Calculated properties

[DFT-HSE06] Hf3Zn2 (110) (P4/mmm, tetragonal), film thickness 6.8 Å: WF = 4.22 eV
[DFT-r2SCAN] Na2TaNbO6 (R3, rhombohedral) (remark: doubtful: two programs disagree under PBEsol): average distance from each atom to its closest neighbor = 2.005 Å
[MACE-MPA-0 (machine-learned potential)] NbCrPt14 (P-1, triclinic): compression modulus = 248 GPa
[DFT-r2SCAN] CuInO3 (R3m, rhombohedral), oxygen-site chlorine (site 3 of 3), 1/21 substitution: substitution energy = 1.63 eV
[vdW-DF3-opt2] Y3RhNi (010) (P2_1/m, monoclinic), film thickness 7.9 Å: calculated band gap = 0.00 eV
[DFT-PBEsol] ZrTi3V6Ir2 (R3m, rhombohedral): isotropic aggregate V_P = 5.936 km/s, shear sound speed (polycrystalline) = 3.013 km/s, θ_D from elastic constants = 408.2 K
[RS-DDH] LaCN2Cl (P2_1/m, monoclinic): calculated band gap = 5.13 eV
[DFT (LDA)] In2GaP2Sb (I-4m2), Cd substituting for In, 1 in 10: calculated ε(lowest unoccupied) − ε(highest occupied) = 0.000 eV